Computed values

We ran DFT (r2SCAN) on Cu$_{2}$ZnAl$_{2}$ [P$\bar{3}$m1] and found that its mass density is 5.69 g/cm3, its cohesive energy E$_{c}$ is 3.49 eV/atom and its DOS at E$_{F}$ is 0.16 per eV per atom. As measured, ZrSiTe (P4/nmm) has a density of 6.309 g/cm³ (tetragonal, X-ray density from lattice parameters). When zirconium silicon telluride [P4/nmm] is calculated with optB86b-vdW, the mass density is 6.34 g/cm3, the energy relative to the most stable decomposition products is -49 meV per atom and the DOS at E$_{F}$ is 0.13 per eV per atom. When VBr3 (R-3) is measured, the density is 4.2 g/cm³ (293 K, pyknometry). We ran r²SCAN+U+rVV10 on VBr3 [Fddd] and found that its mass density is 4.38 g/cm3 and its energy relative to the most stable decomposition products is -57 meV per atom. When NdRu2Si2 [I4/mmm, no. 139] is calculated with DFT (r2SCAN), the mass density is 7.73 g/cm3, the energy relative to the most stable decomposition products is -175 meV per atom and the DOS at E$_{F}$ is 0.41 per eV per atom. When V$_{2}$F$_{5}$ [C2] is calculated with r²SCAN+U+rVV10, the mass density is 3.94 g/cm3, the energy relative to the most stable decomposition products is 21 meV per atom and the DOS at E$_{F}$ is 0.23 per eV per atom. When Bi2NiMnO6 [P21/c] is calculated with r²SCAN+U, the mass density is 8.99 g/cm3 and the energy relative to the most stable decomposition products is 19 meV per atom. When Lu$_{3}$Au$_{2}$Al$_{4}$ [P$\bar{6}$2m] is calculated with DFT (r2SCAN), the mass density is 9.49 g/cm3, the energy relative to the most stable decomposition products is 63 meV per atom, the cohesive energy E$_{c}$ is 4.48 eV/atom and the DOS at E$_{F}$ is 0.42 per eV per atom. We ran DFT (PBEsol) on La3Au3Sb4 [I-43d] and found that its mass density is 9.71 g/cm3. We ran DFT (r2SCAN) on LiLaTiO$_{4}$ [I$\bar{4}$] and found that its mass density is 4.60 g/cm3, its energy relative to the most stable decomposition products is 116 meV per atom and its cohesive energy E$_{c}$ is 6.30 eV/atom. We ran DFT (PBE) on KBa$_{2}$InTe$_{4}$ [I$\bar{4}$2m] and found that its mass density is 5.15 g/cm3, its energy relative to the most stable decomposition products is 56 meV per atom and its cohesive energy E$_{c}$ is 3.28 eV/atom. When NaAlS2 [C2/c] is calculated with r²SCAN+rVV10, the mass density is 2.25 g/cm3, the energy relative to the most stable decomposition products is -50 meV per atom and the cohesive energy E$_{c}$ is 4.18 eV/atom. We ran DFT (r2SCAN) on ScBi [P63/mmc] (no spin) and found that its mass density is 7.62 g/cm3, its cohesive energy E$_{c}$ is 4.01 eV/atom and its DOS at E$_{F}$ is 0.197 per eV per atom. When Cs2NaLuCl6 [P-3m1] is calculated with r²SCAN+rVV10, the mass density is 3.74 g/cm3, the energy relative to the most stable decomposition products is 40 meV per atom and the cohesive energy E$_{c}$ is 4.00 eV/atom. We ran DFT (r2SCAN) on USiO5 [P4/n] and found that its mass density is 5.94 g/cm3 and its cohesive energy E$_{c}$ is 6.55 eV/atom. When NdTc$_{2}$Si$_{2}$ [I4/mmm] (spin polarization neglected) is calculated with DFT (r2SCAN), the mass density is 7.39 g/cm3 and the DOS at E$_{F}$ is 0.935 per eV per atom. We ran DFT (PBE) on CsMnTe$_{2}$ [I$\bar{4}$2d] and found that its mass density is 4.61 g/cm3, its energy relative to the most stable decomposition products is 109 meV per atom and its cohesive energy E$_{c}$ is 2.86 eV/atom.